Computed values

r²SCAN+U ΔSCF, scaled to measurement gives Ba3O9Sc4 (R-3m, #166) (site: Ba2) an energy of Ce³⁺'s lowest 4f-5d absorption of 2.80 eV and an energy of Ce³⁺'s 5d-4f emission of 2.30 eV.
r²SCAN+U ΔSCF, scaled to measurement gives FLiN8Si4Sr4 (P4nc, #104) an energy of Ce³⁺'s lowest 4f-5d absorption of 2.76 eV and an energy of Ce³⁺'s 5d-4f emission of 2.19 eV.